DFT results

thermal ALD of Ru on Ru(0001) from Ru(cymene)(chd), then O3, then H2, doses: 10 Pa for 2 s then 100 Pa for 10 s then 100 Pa for 10 s, with 5 s purges, chd: 1,3-cyclohexadiene, cymene: p-cymene | a mean-field microkinetic model on r²SCAN+rVV10//rev-vdW-DF2 (worse than guessing on published processes) (remark: this model missed its lab check; the model has no sink for the precursor's carbon, so any that stays limits growth; no growth of Ru, with solid RuO2 favoured; that may be false, as this functional puts deposition too far uphill) | net Ru growth per cycle (100 °C): 0.00 atoms/nm²